When the reaction CH3N* → CH3* + N* on Pt(111) is calculated with rev-vdW-DF2, the TS C···N distance (bond cleavage) is 1.94 angstrom, the rigid-slab imaginary frequency at the first-order saddle point, given as a positive number is 519 cm-1, the transition-state net Bader charge of the adsorbate is -0.40 e and the ΔZPE‡ (forward) is -0.10 eV.